DFT results

Mg<sub>3</sub>Y<sub>3</sub>RhPd<sub>2</sub> in P-62m, (10-10) facet, 12.6 Å film / DFT-HSE06 / E<sub>vac</sub> − E<sub>F</sub>: 2.99 eV
Ba2Zn in I4/mcm / DFT-PBEsol / electronic DOS in a window of about ±0.2 eV centered on the Fermi energy: 1.125 states/eV per atom
In<sub>8</sub>P<sub>3</sub>As<sub>2</sub>Sb<sub>3</sub> in Cm, C<sub>P</sub> (site 1 of 3), 1 in 9 / DFT-HSE06 (remark: doubtful: the cell isn't fully relaxed) / ΔE<sub>sub</sub>: 3.66 eV
TeSe<sub>2</sub> in C2/m, atomically thin sheet, 3 layers / r²SCAN+D3(BJ) / electron band mass: 0.25 m0
PrAgSb<sub>2</sub> in P4/nmm, (101) facet, 4.0 Å film / PET-OMat-S (machine-learned potential) / surface energy γ: 0.73 J m-2
Ag4SnSe5 in I4/m, neutral Ag vacancy, 40-atom cell, from the pure elements / r²SCAN+SOC (remark: doubtful: it includes the strain energy of another functional's geometry) / formation enthalpy: 0.61 eV
VGaO<sub>3</sub> in Cmcm, (110) facet, 9.0 Å film / DFT-r2SCAN (remark: not the ground state) / max. atomic spin moment m<sub>s</sub>: 1.473 Bohr magnetons
MgTiPt<sub>6</sub> in P4/mmm / DFT-r2SCAN / cell parameter a: 3.924 Å / unit-cell parameter c: 7.824 Å
Hf<sub>2</sub>NiAg<sub>3</sub> in P4mm, (110) facet, 9.7 Å film / DFT-HSE06 / magnetic moment per atom: 0.05 μB per atom
IrBiO<sub>4</sub> in P-1, neutral V<sub>Ir</sub>, 36-atom cell / DFT-HSE06 / electronic DOS in a window of about ±0.4 eV centered on the Fermi energy: 0.248 states/eV per atom
Zr2VFe3 in R-3m, Mo substituting for Zr, 1 in 8 / DFT-r2SCAN (remark: doubtful) / electronic DOS in a window of about ±0.4 eV centered on the Fermi energy: 0.765 states/eV per atom / spin polarization near E<sub>F</sub>: 17.11 % / cell spin magnetic moment: 17.9 Bohr magnetons / max. atomic spin moment m<sub>s</sub>: 2.479 Bohr magnetons
Hf<sub>8</sub>C<sub>3</sub>N<sub>2</sub> in C2/m, S<sub>C</sub> (site 2 of 2), 1 in 6 / DFT-r2SCAN / cell parameter a: 11.30 Å / b: 6.526 Å / unit-cell parameter c: 5.679 Å / average bond length at the dopant site (6 nearest neighbors): 2.414 Å / volume change per atom: 2.095 %
ZrW<sub>4</sub>Mo<sub>5</sub> in P4/mmm, (101) facet, 9.3 Å film / HISS / computed bandgap: 0.00 eV
indium(III) sulfide (In<sub>2</sub>S<sub>3</sub>) in Cmc2<sub>1</sub>, atomically thin sheet, 1 layer / HSEsol / computed bandgap: 2.79 eV [experiment: bulk In2S3 (β, I41/amd): band gap = 2.0 eV (direct)]
YAuO in P4/nmm, (100) facet, 7.6 Å film / SG4 / IP: 3.82 eV
BaLaAgS<sub>3</sub> in Cmcm, Bi<sub>S</sub> (5-fold site), 1 in 18 / DFT-PBEsol (remark: doubtful) / computed widest DOS gap near the Fermi level E<sub>F</sub>: 0.603 eV / computed electronic gap between occupied and empty levels: 0.000 eV
H<sub>2</sub>ZnSO<sub>5</sub> in C2/c, neutral V<sub>H</sub>, 36-atom cell / DFT-HSE06 / average outward breathing displacement of the defect's nearest neighbours: -0.018 Å / displacement d<sub>max</sub> of the most displaced host atom: 0.768 Å
Sr2PtNiO6 in R-3, neutral Pt-on-Ni antisite, 40-atom cell, from the pure elements / DFT-HSE06 (remark: doubtful: it includes the strain energy of another functional's geometry) / formation enthalpy: 0.11 eV
HfCoGe in P-62c, Ni<sub>Co</sub> (next to 6 Ge and 3 Hf), 1 in 12 / DFT (LDA) / electronic DOS in a window of about ±0.4 eV centered on the Fermi energy: 0.433 states/eV per atom
PtAg<sub>3</sub>Cu<sub>4</sub> in Pmm2 / DFT-r2SCAN / electronic DOS in a window of about ±0.4 eV centered on the Fermi energy: 0.252 states/eV per atom
manganese antimony telluride (MnSb<sub>2</sub>Te<sub>4</sub>) in P-1, Cu<sub>Mn</sub> (site 2 of 2), 1 in 4 / DFT-PBEsol (remark: not the ground state) / cell spin magnetic moment: 14 Bohr magnetons / max. atomic spin moment m<sub>s</sub>: 4.080 Bohr magnetons
Ba3ScNb2O9 in P-3m1, neutral Ba vacancy (site 1 of 2), 30-atom cell, from the pure elements / optB86b-vdW (remark: doubtful: it includes the strain energy of another functional's geometry) / formation enthalpy: 4.16 eV
V<sub>6</sub>WO<sub>12</sub> in R-3, neutral W<sub>V</sub>, 38-atom cell, from the pure elements / DFT-HSE06 (remark: doubtful: it includes the strain energy of another functional's geometry) / formation enthalpy: 3.09 eV
Ge<sub>11</sub>Si<sub>5</sub> in Cm / DFT-HSE06 / computed widest DOS gap near the Fermi level E<sub>F</sub>: 1.046 eV / computed electronic gap between occupied and empty levels: 1.046 eV